Rh-for-Ta substitution in amorphous TaC, average over sites
functional: RPBE on r2SCAN geometries
remark: not checked against measurements; a learned potential made the glass; some hops don't start from their lowest state; sites were chosen for an easy hop of the host's atom
defect-pair binding energy with a neighbouring V_Ta (positive: attractive, negative: repulsive): -0.42 eV
activation energy offset from tantalum self-diffusion by vacancy hopping (migration energy difference minus vacancy binding energy): -0.32 eV

Hf-for-Ta substitution in amorphous Cu50Ta50, average over sites
functional: DFT-r2SCAN
remark: not checked against measurements; a learned potential made the glass; only 1 site gave a value; sites were chosen for an easy hop of the host's atom
defect-pair binding energy with a neighbouring V_Ta (positive: attractive, negative: repulsive): 0.74 eV
Em (hop into adjacent Ta vacancy): 0.15 eV

Sn-for-Ta substitution in amorphous TaB2, average over sites
functional: DFT-r2SCAN
remark: not checked against measurements; a learned potential made the glass; only 2 sites gave a value; sites were chosen for an easy hop of the host's atom
defect-pair binding energy with a neighbouring V_Ta (positive: attractive, negative: repulsive): 0.72 eV

Zr on Ta's site in amorphous Ta75Si25, mean over sites
functional: PBEsol on r2SCAN geometries
remark: not checked against measurements; a learned potential made the glass; only 1 site gave a value; sites were chosen for an easy hop of the host's atom
defect-pair binding energy with a neighbouring V_Ta (positive: attractive, negative: repulsive): 0.40 eV
Em (hop into adjacent Ta vacancy): 0.58 eV
activation energy offset from tantalum self-diffusion by vacancy hopping (migration energy difference minus vacancy binding energy): -0.58 eV

Pd-for-Ta substitution in amorphous Ni50Ta50, average over sites
functional: DFT-r2SCAN
remark: not checked against measurements; a learned potential made the glass; only 2 sites gave a value; sites were chosen for an easy hop of the host's atom
defect-pair binding energy with a neighbouring V_Ta (positive: attractive, negative: repulsive): -0.21 eV
Em (hop into adjacent Ta vacancy): 0.40 eV

V atom occupying an Ta site in amorphous Ni50Ta50, average over sites
functional: PBEsol on r2SCAN geometries
remark: not checked against measurements; a learned potential made the glass; only 2 sites gave a value; sites were chosen for an easy hop of the host's atom
defect-pair binding energy with a neighbouring V_Ta (positive: attractive, negative: repulsive): -0.46 eV
Em (hop into adjacent Ta vacancy): 0.27 eV

Bi-for-Ta substitution in amorphous Ru37Ta37N26, average over sites
functional: PBEsol on r2SCAN geometries
remark: not checked against measurements; a learned potential made the glass; some hops differ from the host atom's; only 2 sites gave a value; sites were chosen for an easy hop of the host's atom
defect-pair binding energy with a neighbouring V_Ta (positive: attractive, negative: repulsive): 0.41 eV
activation energy offset from tantalum self-diffusion by vacancy hopping (migration energy difference minus vacancy binding energy): -1.07 eV

In-for-Ta substitution in amorphous Ru37Ta37N26, average over sites
functional: PBEsol on r2SCAN geometries
remark: not checked against measurements; a learned potential made the glass; some hops differ from the host atom's; only 1 site gave a value; sites were chosen for an easy hop of the host's atom
defect-pair binding energy with a neighbouring V_Ta (positive: attractive, negative: repulsive): 0.29 eV
activation energy offset from tantalum self-diffusion by vacancy hopping (migration energy difference minus vacancy binding energy): -1.28 eV